DFT results

formula; case; functional; remark; log10 of the site-normalised net rate (s⁻¹) at 150 °C, parallel reactions not considered; log10 of the site-normalised net rate (s⁻¹) at 250 °C, parallel reactions not considered; log10 of the site-normalised net rate (s⁻¹) at 350 °C, parallel reactions not considered; log10 of the site-normalised net rate (s⁻¹) at 450 °C, parallel reactions not considered
TiN (100), bare; reaction AlH3(NMe3) → AlH2(NMe3)* + H* (AlH3(NMe3) = trihydrido(trimethylamine)aluminium), 10 Pa gas pressure, 1.16 nm² cell; transition-state theory on optB88-vdW//r²SCAN+rVV10; "r2SCAN+rVV10 missed its lab check on sticking probabilities; its electronic state is in doubt; the product can fall back, so it assumes a further step that takes 1 s; with estimated vibrations"; -10.7; -8.7; -7.4; -7.3